DFT results

strontium mercury zirconium oxide Sr23HgZr4O32 (Amm2) by r2SCAN -> shear modulus 54 GPa, Young's modulus 134 GPa
VNi4Cu2Pb (I-4m2) by r2SCAN -> calculated band gap 0.00 eV
MgTi6C3O6 (P-31m), (2-1-12) face by r2SCAN -> work function 3.67 eV
calcium gold silicide Ca8Au3Si12 (Amm2) by r2SCAN -> net moment 0.00 μB/atom
HfH2TeO6 (P1), (11-1) face by r2SCAN+D4 (remark: may be polar) -> surface energy 1.17 J/m2
La4Ni3IrAl4 (Pm), (101) surface by r2SCAN (remark: on the LaNi side of (101), C next to La, H to Ni) -> energy of CH4's fragments side by side in r2SCAN -0.41 eV
BaUP2 (R-3m) by r2SCAN -> mean surface energy of the equilibrium shape 0.57 J/m², share of the equilibrium shape on its main form of face 99 %, flatness of the equilibrium shape 1, elongation of the equilibrium shape 1.05, sphericity of the equilibrium shape 0.81, formation energy of a 5 nm particle -1.147 eV per atom
TiNiSi-type MnNiSi by r2SCAN -> density 6.55 g/cm³, energy above competing phases -70 meV/atom, cohesive energy 4.71 eV/atom, states at Fermi level 0.24 per eV per atom
Li10Ba2Cu19 intermetallic (P-6m2) by r2SCAN -> energy of formation -0.01 eV/atom
Ga2Te3 (Cc) by r2SCAN+rVV10 -> volume 31.2 Å³/atom
barium copper phosphide Ba2CuP2 (C2/m) by vdW-DF-cx -> energy of formation -0.88 eV/atom
Mg16Hf15CrB64 (P6/mmm) by r2SCAN (remark: the magnetic order is undecided) -> largest atomic moment 1.93 μB, magnetisation 0.02 T, size of the spin polarisation at Fermi level 5 %
AlZr3Ti5WO20 (P-1) by r2SCAN -> energy of formation -3.31 eV/atom
magnesium nickel arsenide MgNi4As2 (P4_2/mnm), (201) face, without spin polarization by r2SCAN -> work function 4.54 eV
barium calcium titanium oxide Ba3CaTi4O12 (Im-3m) by r2SCAN -> bulk modulus 184 GPa
YAs (F-43m) by HSE06 -> calculated band gap 2.28 eV
KNaCaLu4O8 (P2_1/m), compare: mixture by PBEsol -> volume in PBEsol 15.17 Å³ per atom, formation energy in PBEsol -3.083 eV per atom
anti-CdCl2-type Y2C by r2SCAN+rVV10 -> shear modulus 33 GPa, Young's modulus 86 GPa
magnesium zirconium telluride Mg2ZrTe4 (P2/m) by r2SCAN+rVV10 -> shear modulus 26 GPa, Young's modulus 64 GPa
Ta3Mo2Si2N8 (P6_3/mmc) by r2SCAN -> density 9.44 g/cm³, energy above competing phases 104 meV/atom, cohesive energy 6.54 eV/atom, states at Fermi level 0.10 per eV per atom
tantalum vanadium sulfide Ta9V2S2 (I4/mmm) by r2SCAN -> volume 17.3 Å³/atom
La2AlN3 (C2/c), (10-1) surface by r2SCAN -> surface energy 1.23 J/m2
Ta2MnCo3 intermetallic (R-3m), (21-31) face by r2SCAN -> surface energy 2.91 J/m2
Cd16TeS15 (Im-3m), neutral Cd vacancy, Cd-rich by r2SCAN+rVV10 -> defect formation energy 2.53 eV